PtIrGeSi (Pm), +1.5% biaxial strain in the (010) plane, other dimensions held
functional: r²SCAN
density of states within about 0.2 eV of the Fermi level: 0.153 states/eV per atom
energy relative to the unstrained cell: 9.282 meV/atom
mean in-plane stress, positive in tension: 6.381 GPa

intermetallic NiPd4In (Cmmm, orthorhombic)
functional: r2SCAN+rVV10
density of states within about 0.2 eV of the Fermi level: 0.658 states/eV per atom
spin polarisation near the Fermi level: -46.04 %
largest spin moment on one atom: 0.843 μB

In2CoSn (F-43m)
functional: rev-vdW-DF2
density of states within about 0.2 eV of the Fermi level: 1.050 states/eV per atom
mean Fermi velocity: 3.891 10⁵ m/s

intermetallic AuAg2In4 (C2/m, monoclinic)
functional: mBEEF
density of states within about 0.2 eV of the Fermi level: 0.370 states/eV per atom

elemental rhodium, (110)-plane biaxial strain: -2%
functional: OFR2
density of states within about 0.2 eV of the Fermi level: 1.244 states/eV per atom
mean Fermi velocity: 6.295 10⁵ m/s
energy relative to the unstrained cell: 22.80 meV/atom
mean in-plane stress, positive in tension: -13.21 GPa

Co3Pd (P63/mmc), spins alternating (0001) planes
functional: PBEsol+SOC
density of states within about 0.2 eV of the Fermi level: 2.101 states/eV per atom
largest spin moment on one atom: 1.453 μB
largest orbital moment on one atom, in size: 0.081 μB

Cu3InSn3Bi (Pmm2), at 3 GPa
functional: r²SCAN
remark: doubtful: the k-mesh, or the interpolation on it, may be too coarse
density of states within about 0.2 eV of the Fermi level: 0.329 states/eV per atom

Ti3CoS6 (R-3)
functional: mBEEF
density of states within about 0.2 eV of the Fermi level: 0.531 states/eV per atom

intermetallic TiNb2 (Cmcm, orthorhombic), (100)-plane biaxial strain: -2%
functional: GGA-PBEsol
density of states within about 0.2 eV of the Fermi level: 1.455 states/eV per atom
energy relative to the unstrained cell: 9.213 meV/atom
mean in-plane stress, positive in tension: -4.434 GPa

intermetallic PuRh2 (Fd-3m, cubic)
functional: HSE
density of states within about 0.2 eV of the Fermi level: 1.092 states/eV per atom
spin polarisation near the Fermi level: 70.26 %
largest spin moment on one atom: 4.958 μB

In2AgP (Cmcm)
functional: GGA-PBEsol
density of states within about 0.2 eV of the Fermi level: 0.416 states/eV per atom

Ti2Cr2C3 (titanium chromium carbide) (R-3m, rhombohedral)
functional: HSE
remark: doubtful: a missing or small moment may come from starting with too little spin, or none
density of states within about 0.2 eV of the Fermi level: 0.525 states/eV per atom

RaSr2PdO5 (radium strontium palladium oxide) (Immm, orthorhombic), ε_[010] = -1.6%, uniaxial
functional: GGA-PBEsol
density of states within about 0.2 eV of the Fermi level: 0.448 states/eV per atom
energy relative to the unstrained cell: 2.189 meV/atom
uniaxial stress, positive in tension: -2.687 GPa

PdCo3SiGe3 (Cm, monoclinic)
functional: HISS
density of states within about 0.2 eV of the Fermi level: 0.209 states/eV per atom

Pd7AlGe2 (palladium aluminum germanide) (I4/mmm, tetragonal)
functional: r²SCAN
density of states within about 0.2 eV of the Fermi level: 0.285 states/eV per atom

Si7C (Pm), at 5 GPa
functional: GFN1-xTB (tight binding)
density of states within about 0.2 eV of the Fermi level: 0.068 states/eV per atom